Simulation summary

Within PET-OMat-S (machine-learned potential), Ag substituting for Cu (site 1 of 4) in Cu10Sn3 (P63/m) (1 in 20) is found to have a substitution energy E_sub of 0.09 eV.

Within r²SCAN+D3(BJ), C40 vanadium disilicide (P6222) is found to have a heat of formation of -0.53 eV/atom. Measurements on VSi2 (P6222) find a formation enthalpy of -125.6 kJ/mol (hexagonal).

The (11-20) surface of TlHgCsCl6 (P312) (13.7 Å thick film) was studied in GAM, where its ionisation energy equals 7.41 eV.

Within PBEsol, a Sr dopant on a Ta site (Sr_{Ta}) in hexagonal ditantalum nitride (P-31m) (site fraction 1/18) is found to have a substitution energy E_sub of 3.42 eV.

Within HSE06, a Ca dopant on an In site (Ca_{In}) in Ni3Sn-type InNi3 (site fraction 1/6) is found to have a N(E) within ~0.4 eV of EF of 0.370 states/eV per atom, a cell spin magnetic moment of 10.37 μ_B and a maximum spin magnetic moment on a single atom of 0.714 μ_B.

The (010) surface of ReMn3O6 (P21/c) (5.2 Å thick film) was studied in r²SCAN+rVV10 (remark: not the ground state; doubtful: the result may have an error that comes from the set-up or the analysis), where its maximum spin magnetic moment on a single atom equals 4.102 μ_B.

The (100) surface of Y4SiAs2Se (I-4m2) (14.3 Å thick film) was studied in LDA (remark: doubtful), where its workfunction equals 4.11 eV.

Within r²SCAN+D4+SOC, a neutral missing In atom (V_{In}) in Ga3In4Ba (P4/mmm) (32-atom supercell, referenced to the pure elements) (remark: doubtful: it includes the strain energy of another functional's geometry) is found to have an energy of formation of 0.69 eV.

Within PBEsol+DMFT, a Cd dopant on a Cu site (Cd_{Cu}) in Cu2YO4 (C2/c) (site fraction 1/8) is found to have a largest local d moment surviving at long times in the paramagnet of 0.671 μ_B and a highest instantaneous on-site magnetic moment of the d electrons of 0.902 μ_B.

Within HSE06, the (10-10) surface of GaZn2Y (P63/mmc) (3.7 Å thick film) (remark: doubtful) is found to have a workfunction of 3.23 eV.

Within r2SCAN, Zr2N (P-3m1) is found to have a lattice constant a of 3.290 Å, a calculated density of 6.621 g/cc, an average nearest-neighbor distance of 2.280 Å and an average nearest-neighbor distance around Zr (CN = 3) of 2.280 Å.

Within HSEsol, a 2D sheet of Hf3S4Se2 (P31m) (3-layer slab) is found to have a calculated band gap Eg of 1.53 eV.